Y2Zn6In (space group P-3m1) / r2SCAN+SOC (remark: doubtful: it includes the strain energy of another functional's geometry) / formation energy -0.36 eV per atom
ScMnPb (space group P63/mmc) / HSE06 (remark: doubtful) / formation energy -0.24 eV per atom
orthorhombic YNiIn2 (space group Cmcm) / HSE06 / formation energy -0.56 eV per atom
trigonal Hg2BeSSe2 (space group P3m1) / r²SCAN / formation energy -0.37 eV per atom
hexagonal Ti4AuZnC2 (space group P-6m2) / r²SCAN / formation energy -0.71 eV per atom
hexagonal NaBeSb (space group P63/mmc) / HSE06 / formation energy -0.26 eV per atom
CsK4F5 (space group C2/m) / LDA (remark: doubtful: it includes the strain energy of another functional's geometry) / formation energy -2.88 eV per atom
Cs2BaMnBr6 (space group P-3m1) / SCAN+rVV10 (remark: doubtful: it includes the strain energy of another functional's geometry) / formation energy -2.04 eV per atom
trigonal ordered W0.75Mo0.25Se0.5Te1.5 (space group P3m1) / SCAN (remark: doubtful: it includes the strain energy of another functional's geometry) / formation energy -0.18 eV per atom
Cs2CdBr (space group Cmcm) / optB88-vdW / formation energy -1.09 eV per atom
tetragonal CsCuSi2 (space group P42/mmc) / r²SCAN / formation energy 0.54 eV per atom
tetragonal Na2Ba2BiSb (space group P-4m2) / r2SCAN+D3(BJ)-ATM / formation energy -0.93 eV per atom